First-principles data

Task: estimate the r2SCAN+D3(BJ)-ATM result for VCa2I6 (space group P-31m, trigonal).
Answer: net magnetization 0.3 Bohr magnetons per atom

Task: estimate the r²SCAN result for Zn2Cd2CaTe5 (space group R3m, rhombohedral).
Answer: atomic volume 34 Å³/atom

Q: What does HSE06 give for ZnAs2 (space group Pna21)?
A: The lowest zone-center optical phonon frequency (negative if imaginary) is 57.46 cm-1.

Q: What does HSE06 give for Cu3Mg2Sb (space group R-3m, rhombohedral)?
A: The near-Fermi-level density of states (DOS, window half-width ≈ 0.2 eV) is 0.248 states/eV per atom.

Task: estimate the r²SCAN result for In7PSb6 (space group I-4m2).
Answer: atomic volume 34 Å³/atom

Task: estimate the r2SCAN+rVV10+SOC result for Zn2K3CsSe4 (space group Cm, monoclinic).
Answer: formation energy from the elements -1.2 eV per atom

Task: estimate the r²SCAN result for Sn2Pd2Sr (space group I4/mmm, tetragonal).
Answer: density 7.471 g/cm³, mean nearest-neighbor separation 2.838 Å, a-axis length 4.702 Å, unit-cell edge length c 10.81 Å and average distance from the Pd site to its 4 nearest neighbors 2.652 Å

Task: estimate the PET-OMat-S (machine-learned potential) result for Al5CuNbTi (space group P4/mmm, tetragonal).
Answer: atomic volume 16 Å³/atom